Crystal  Symmetry  System  Functional  Result
Ga4AlP2Bi3  R3m  -  SevenNet-0 (machine-learned potential)  elastic constant C44 13.91 GPa; ν_VRH 0.356; aggregate compressional wave velocity V_P 3.115 km s⁻¹; shear sound speed (polycrystalline) 1.473 km s⁻¹; Debye temperature Θ_D from the average sound velocity 163.3 K
C54 Al2Ru  -  -1% biaxial strain in the (100) plane  r2SCAN meta-GGA  softest optical mode frequency at q = 0 (negative if unstable) 131.4 1/cm
Hg4BeS4Se  R3m, No. 160  -  DFT (PBEsol)  cell volume per atom 24 Å³/atom
Ti3S4Se2  P3m1  on the lattice of Hf3S4Se2  HISS+SOC  calculated lowest direct bandgap 0.986 eV